DFT results

O vacancy near the interface between monoclinic ZrO2(001) and amorphous SiO2, ZrO2 on top, 0.6 Å into the amorphous SiO2 from interface 2, at a site bonded to 1 Si + 1 Zr | TASK (remark: one site in one model; one charge is only metastable; the same calculation in HSE06 missed its lab check) | thermodynamic transition level ε(-1/-2) referenced to the valence band maximum of monoclinic ZrO2 5.10 eV